Simulation summary

- ZrS₂ (zirconium disulfide) (P6₃mc), sheet, N = 3 layers: PBE+D3(BJ) (remark: doubtful) electron affinity χ 5.32 eV
- Ca₃S₂Se(112̄0) slab (P6̄m2), thickness t = 8.0 Å: GGA-PBEsol electron affinity χ 2.44 eV
- ordered Hf₀.₅Zr₀.₅O₂(110) slab (I4₁/a), thickness t = 7.1 Å: GGA-PBEsol electron affinity χ 2.33 eV
- BaTeO3 (P21/m), (001) surface, 6.8 Å film: LDA electron affinity χ 1.71 eV
- AgCuGeSe₃(010) slab (Cm), thickness t = 8.2 Å: PBE+D3 electron affinity χ 4.53 eV
- GeTiO₄(100) slab (P4̄2₁m), thickness t = 9.1 Å: LDA electron affinity χ 6.21 eV
- K2Se3 (Cmc21), (110) surface, 6.0 Å film: HSE06@PBE electron affinity χ 2.47 eV
- PbFCl-type SrFCl(100) slab, thickness t = 4.2 Å: GGA-PBE electron affinity χ 2.11 eV
- Ga₃Al₂P₄As(010) slab (Cm), thickness t = 3.9 Å: HSE06@PBE electron affinity χ 3.45 eV
- GeZrO₄(100) slab (Cmmm), thickness t = 9.8 Å: r²SCAN electron affinity χ 6.80 eV
- ordered Ge₀.₅Si₀.₅O₂(001) slab (P2₁/c), thickness t = 4.7 Å: GGA-PBEsol electron affinity χ 4.33 eV
- MgScSe₂I(100) slab (I4̄m2), thickness t = 8.5 Å: GGA-PBEsol electron affinity χ 4.35 eV
- MgZnNF(112̄0) slab (P6̄m2), thickness t = 3.5 Å: PW91 electron affinity χ 2.76 eV
- 3R-WS2 (R3m), sheet, 1 layer: SCAN electron affinity χ 3.96 eV
- ZrO₂ (zirconia) (Pca2₁), (100) face, thickness t = 8.0 Å: HSE06@PBE (remark: doubtful: the cells may differ in a second way, such as a distortion that only some of them made, so their differences needn't come from the stated change) electron affinity χ 2.79 eV [experimental value: ZrO2 (phase not stated): electron affinity = 2.5 eV]
- rock-salt cesium fluoride(110) slab, thickness t = 17.1 Å: RPBE electron affinity χ 0.87 eV
- SnSiGe2 (R3m), (11-20) surface, 4.2 Å film, hydrogen-capped: GGA-PBE electron affinity χ 3.22 eV
- MgNiF₄(100) slab (Cmmm), thickness t = 13.2 Å: GGA-PBEsol electron affinity χ 6.83 eV
- MnGeCl6 (R3), sheet, 2 layers: rev-vdW-DF2 electron affinity χ 5.64 eV
- In₃Al₂GaN₆(010) slab (Cm), thickness t = 14.9 Å: PBE0@PBE electron affinity χ 3.93 eV
- RbAsF₆ (rubidium hexafluoroarsenate) (R3̄), (112̄0) face, thickness t = 11.4 Å: PBEsol+D3(BJ) electron affinity χ 3.82 eV
- RbLiS(100) slab (P4/nmm), thickness t = 10.9 Å: GGA-PBE electron affinity χ 1.15 eV
- 2H-gallium phosphide(101̄0) slab, thickness t = 13.2 Å: HSE06@PBE electron affinity χ 3.61 eV [experimental value: GaP (cubic, F-43m): electron affinity = 3.8 eV]
- zabuyelite (Li2CO3) (C2/c), (001) surface, 11.5 Å film: RPBE electron affinity χ 1.00 eV